compound	space group	system	method	remark	A_iso(¹¹⁵In) [MHz]	¹¹⁵In dipolar hyperfine coupling T (A∥ = A_iso + 2T) [MHz]
bixbyite indium sesquioxide	-	oxygen–titanium complex (O_{i}–Ti_{In}), charge 0, spin 1/2, on the In site with 6 O at a mean 2.19 Å, about C1 symmetry, nucleus: In with 6 O at 2.12 to 2.27 Å, 2.64 Å from the atom with the most spin	hybrid DFT (HSE06)	this charge is never the stable one; the isotropic part lacks core polarization	-65.3	1.73
indium gallium zinc oxide	P2/m, No. 10	vacancy–tungsten complex (V_{In}–W_{In}), Ga and Zn ordered in rows, charge +1, spin 1/2, on the In site with 6 O at a mean 2.19 Å and the In site with 6 O at a mean 2.19 Å, about C1 symmetry, nucleus: In with 6 O at 2.12 to 2.25 Å, 2.22 Å from the atom with the most spin	hybrid DFT (HSE06)	the isotropic part lacks core polarization	-84.4	-2.21